Computed values

Calculations on VPtTe4 [P2/m, no. 10] (-1% (001) biaxial strain) with PBE yield a total magnetic moment per atom of 0.3 Bohr magnetons per atom.
Calculations on PbFe2SnO6 [P4/mmm] with PBE yield a total magnetic moment per atom of 0.7 Bohr magnetons per atom.